{"compound": "(101)-oriented α-cristobalite SiO2 with a single-silanol surface concentration of 4.9 × 10¹⁴ cm⁻²", "system": "surface O atom (bonded to Si, and to V of the adsorbate; 0.1 Å above the adsorbate-free surface's top heavy atom) beside the adsorbed product of the step O-H* + VOCl3 → O-VOCl2* + HCl, coverage 0.61 per nm²", "method": "r²SCAN on r²SCAN+rVV10 geometries", "remark": "the product may have lower forms", "Bader charge of O (ground state) [e]": -1.25, "Bader charge of O (with the core hole, counting its charge) [e]": -0.77}
{"compound": "monoclinic hafnium(IV) oxide", "space_group": "P21/c, No. 14", "system": "Zr_Hf–O_i complex, charge -2", "method": "DFT (r2SCAN)", "Bader charge of O (one atom 3.5 Å from the defect's centre) [e]": -1.36, "Bader charge of O (one atom 3.6 Å from the defect's centre) [e]": -1.35}